Formula & Symmetry & System & Theory & Remark & Result \\
\hline
Sb2S3 & Pnma, orthorhombic & two-dimensional crystal, 2 layers & PBE+D3 & - & conduction band minimum below the vacuum level 4.0 eV \\
In3PAs2 & P3m1, trigonal & - & GGA-PBEsol & - & cell volume per atom 27 Å³ per atom \\
Ta5NbC2N & P1, triclinic & - & MACE-MPA-0 (machine-learned potential) & - & cell volume per atom 14 Å³ per atom \\
ZnCdHg2S4 & P-42m & - & GGA-PBE & doubtful & formation energy from the elements -0.5 eV per atom \\
ordered Sc0.8Al0.2N & C2/m, monoclinic & neutral N vacancy (VN) (next to 2 Al and 4 Sc), 30-atom cell, from the pure elements & PET-OMat-S (machine-learned potential) & - & defect formation energy 3.4 eV \\
rock-salt PaN & - & neutral H interstitial defect (H_{i}), 32-atom cell, Pa-rich & PET-OMat-S (machine-learned potential) & - & defect formation energy 0.5 eV \\
MnP-type IrSi(100) surface & Pnma, orthorhombic & 11.1 Å film & GGA-PBE & - & ⟨d_NN⟩ 2.393 Å; geometric slab thickness excluding atomic radii 10.03 Å; minimum interatomic distance 2.360 Å \\
CuAl5 & Cmmm & Co substituting for Cu, 1 in 6 & GGA-PBEsol & - & lattice parameter a 3.878 Å; b 11.65 Å; cell parameter along the c axis 4.008 Å; average bond length at the dopant site (12 nearest neighbors) 2.700 Å; volumetric strain based on volume per atom -0.894 % \\